Simulation summary

Task: estimate the DFT-r2SCAN result for a Ga atom (neighbours O at 1.84, 1.90, 1.96, 2.00 and 2.07 Å; nearest metal Zn at 2.94 Å; 2.48 Å from the defect) at interstitial H (charge +1; as a hydroxyl; nearest metals Ga at 2.5 Å, Zn at 2.6 Å, Zn at 2.7 Å, In at 2.7 Å and Zn at 3.1 Å) in amorphous InGaZnO4 (remark: not checked against measurements; a learned potential made the glass; without the cell's charged background, about 0.2 eV higher per unit of positive charge; with the core hole its sign may differ).
Answer: initial-state Ga 1s binding-energy shift (relative to its element's mean in the defect-free film) 0.18 eV and initial-state Ga 1s binding-energy shift (relative to the same atom without the defect) 0.36 eV

Q: What does rev-vdW-DF2 give for conversion of the ring species cyclo[CH(CH2CH3)CH2CH2CH2CH2]* to cyclo[C(CH2CH3)CH2CH2CH2CH2]* with release of H* onto Rh(111) (remark: not checked against measurements)?
A: The reaction energy (each species adsorbed separately) is 0.18 eV.

Task: estimate the B3LYP-D4/C-PCM result for the first transition state in the aqueous cleavage of the Si-O bond of Si(OH)3-OSiH3 (a cluster model of SiO2) by OH⁻ (1 further explicit water, etchant at 1 mol/L, associative path; at this point: Si-O forms and H transfer).
Answer: Si-O distance (bond to the leaving group) 1.672 Å, magnitude of the imaginary frequency 208 cm-1, Si-O distance (forming bond) 2.368 Å and angle between the forming bond and the bond to the leaving group 175 degrees

Q: What does CCSD(T)//ωB97X-D3(BJ) give for the gas-phase dissociative ionization e⁻ + TeH(OEt) → Te(OEt) + H⁺ + 2 e⁻ (remark: not checked against measurements)?
A: The thermochemical threshold energy at 0 K is 16.25 eV.

Task: estimate the r2SCAN with a full core hole result for an O atom (neighbours Ga at 1.82 Å (which has 4 O), Zn at 1.95 Å (4 O), In at 2.23 Å (5 O)) in amorphous In-Ga-Zn oxide (In:Ga:Zn = 4:2:3) (defect-free, quenched sample 2, 1 eV broadening, energy scale calibrated to ZnO's measured peak) (remark: such values missed their lab check; a learned potential made the glass).
Answer: onset of the O K-edge absorption (where the cross-section reaches 0.25 Mb) 531.91 eV, centroid of the O K-edge absorption (over 528 to 548 eV) 538.50 eV, peak energy of the O K-edge absorption (1st of 3 peaks) 535.2 eV, peak energy of the O K-edge absorption (2nd of 3 peaks) 540.0 eV and peak energy of the O K-edge absorption (3rd of 3 peaks) 543.4 eV

Q: What does DFT-r2SCAN give for a Ga atom (bonded to 4 O; 2.97 Å from the defect) at interstitial H (charge -1; as H on metal; nearest metals Ga at 1.6 Å, Ga at 2.8 Å, Ga at 2.9 Å, Ga at 3.0 Å and Ga at 3.2 Å) in amorphous Ga2O3 (remark: such values missed their lab check; a learned potential made the glass; usually not the lowest form at this charge)?
A: The quadrupole coupling C_Q of ⁷¹Ga is 22.7 MHz and the field-gradient asymmetry η is 0.88.

Q: What does transition-state theory on optB88-vdW//r2SCAN+rVV10 give for the reaction O-H* + Ru(dmbd)(CO)3 → O-Ru(CO)3(dmbd·H)* (Ru(dmbd)(CO)3 = tricarbonyl(2,3-dimethylbutadiene)ruthenium) at a full inhibitor layer of bis(dimethylamino)dimethylsilane (bound by SiMe2(NMe2)2 + H* → SiC4H12N* + C2H7N; 0.7 per nm²) on methylated amorphous SiO2 (a model of SiOCH), with 2.8 Si-CH3 and 1.4 OH per nm² (1.45 nm² cell, gas at 10 Pa) (remark: not checked against measurements; one patch of a glass that a learned potential made; the slab may have a lower form; with estimated vibrations)?
A: The log10 of the rate constant of the reaction from the adsorbed state in s⁻¹ (250 °C) is -18.3.

Task: estimate the HSE06-D3(BJ)//r2SCAN+rVV10 result for the reaction [C6H6N]* + Mo(cht)(CO)3 → [C6H6N]Mo(cht)(CO)2* + CO (Mo(cht)(CO)3 = tricarbonyl(cycloheptatriene)molybdenum) at a full inhibitor layer of aniline (bound by aniline + OH* → C6H6N* + H2O; 4.5 per nm²), less one molecule per cell, on amorphous Al2O3 with 7.2 OH per 100 Å² of surface (simulation cell cross-section 1.11 nm²) (remark: not checked against measurements; one patch of a glass that a learned potential made; the slab has a lower form).
Answer: reaction energy (from the separated reactants to the separated products) 1.07 eV